Simulation summary

* InGaZnO4 (amorphous, quench rate = 270 K/ps), O atom (bonded to 1 In, 1 Ga and 2 Zn; 3.61 Å from the defect) at an O vacancy holding two H (charge +2; as one H on metal and a hydroxyl; the missing O was bonded to 1 In, 1 Ga and 2 Zn; nearest metals Ga at 1.8 Å, In at 2.1 Å, Zn at 2.4 Å, Zn at 2.5 Å and In at 3.5 Å): LAK on r2SCAN geometries (remark: such values missed their lab check; a learned potential made the glass) ¹⁷O NMR quadrupolar coupling parameter C_Q 2.38 MHz